Calculated properties

At the DFT-LDA level, SnPbInI7 (Cm) shows a conduction-band effective mass of 0.63 m_0. According to PET-OMat-S+D3(BJ) (machine-learned potential), Mg2CdHg4Te7 (#160) has a lowest q = 0 optical phonon frequency ν_opt (minus sign if imaginary) of 12.62 cm^-1. At the DFT (PBEsol) level, Cu2ZnSiSe2Te2 (#42) (remark: without LO-TO splitting) shows a top zone-centre optical mode of 367 cm^-1. According to HSE06 hybrid DFT, Sc4In3N7 (#160) (-4.5% uniaxial strain along [0001]) has a computed electronic band gap of 1.93 eV. According to HSE06 hybrid DFT, Li2TaNbO6 (#38) (-0.5% biaxial strain in the (001) plane) has a computed smallest valence-to-conduction band gap at the same k-point of 5.071 eV. According to HSE06 hybrid DFT, Mo2RhNi (Pmmm) (remark: without LO-TO splitting) has a top zone-centre optical mode of 254 cm^-1. According to PET-MAD-S 1.6 (machine-learned potential), Y6MoO12 (R-3) (-1.5% uniaxial strain along [11-20]) has a ΔE vs. the undeformed cell of 1.622 meV per atom and a uniaxial tensile stress (negative in compression) of -2.566 GPa. At the HSE06 hybrid DFT level, Y2LaCu (#99) shows a formation energy per atom of -0.06 eV/atom.